Simulation summary

orthorhombic Mg4Te2SSe [Pmm2] / HSE / theoretical electronic band gap: 2.66 eV
La2Hf2O7 [C2/m] / PBEsol+U / mean atomic volume: 17.8 Å³/atom
monoclinic InSbS3 [C2/m], (100) in-plane biaxial strain of +1% / r²SCAN+rVV10 / theoretical electronic band gap: 1.29 eV
Ru, uniaxially strained by +1.5% along [11-20] / GGA-PBEsol / mean density of states in a window of roughly ±0.2 eV centred on EF: 0.790 states/eV per atom / average electron speed at the Fermi level: 6.568 10⁵ m/s / E_strained − E_unstrained: 4.848 meV atom⁻¹ / tension-positive uniaxial stress: 7.555 GPa
rhombohedral PdZnLa2O6 [R-3] / r²SCAN+rVV10 / mean atomic volume: 12.2 Å³/atom
full-Heusler SnFe2Ti, [001]–[110] shear strain: +5.4% / MACE-MPA-0 (machine-learned potential) (remark: without LO-TO splitting) / highest Γ-point phonon frequency: 257 1/cm
orthorhombic PbGe3Si [Imm2], uniaxial [010] strain of +3%, laterally clamped / r²SCAN / mean density of states in a window of roughly ±0.2 eV centred on EF: 0.076 states/eV per atom / E_strained − E_unstrained: 7.246 meV atom⁻¹ / tension-positive uniaxial stress: 2.970 GPa
HfV2C2 [R-3m] / RPA@r²SCAN / formation energy: -0.60 eV per atom